When Ca2Ag3 (Cmce) is calculated with r2SCAN, the interband ε2 at 0.5 eV is 80, the interband ε2 at 0.75 eV is 49, the interband ε2 at 1 eV is 27, the interband ε2 at 1.25 eV is 19, the interband ε2 at 1.5 eV is 14 and the interband ε2 at 2 eV is 6.7. We ran r2SCAN on tetragonal ScTa2Ru3 (P4/mmm) and found that its interband ε2 at 3 eV is 23 and its interband ε2 at 5 eV is 16. When Sc2AuAl (Amm2) is calculated with r2SCAN, the interband ε2 at 0.5 eV is 40, the interband ε2 at 0.75 eV is 44, the interband ε2 at 1 eV is 43, the interband ε2 at 1.25 eV is 35, the interband ε2 at 1.5 eV is 21 and the interband ε2 at 2 eV is 13. When orthorhombic MgAlB14 is calculated with r2SCAN, the interband ε2 at 0.5 eV is 11, the interband ε2 at 0.75 eV is 5.8, the interband ε2 at 1 eV is 5.0, the interband ε2 at 1.25 eV is 4.8, the interband ε2 at 1.5 eV is 3.4 and the interband ε2 at 2 eV is 2.4. We ran r2SCAN on V6CrCo (Pm-3) and found that its interband ε2 at 3 eV is 18 and its interband ε2 at 5 eV is 11. When tetragonal Sr2AgZn4Sn3 (P-4m2) is calculated with r2SCAN, the interband ε2 at 0.5 eV is 25, the interband ε2 at 0.75 eV is 21, the interband ε2 at 1 eV is 19, the interband ε2 at 1.25 eV is 17, the interband ε2 at 1.5 eV is 17 and the interband ε2 at 2 eV is 23. We ran r2SCAN on tetragonal DyFe2Si2 (I4/mmm) and found that its interband ε2 at 0.5 eV is 41, its interband ε2 at 0.75 eV is 32, its interband ε2 at 1 eV is 26, its interband ε2 at 1.25 eV is 22, its interband ε2 at 1.5 eV is 20 and its interband ε2 at 2 eV is 15. We ran r2SCAN on tetragonal Sr2NiSn8 (P4/mmm) and found that its interband ε2 at 0.5 eV is 162, its interband ε2 at 0.75 eV is 103, its interband ε2 at 1 eV is 81, its interband ε2 at 1.25 eV is 57, its interband ε2 at 1.5 eV is 37 and its interband ε2 at 2 eV is 22.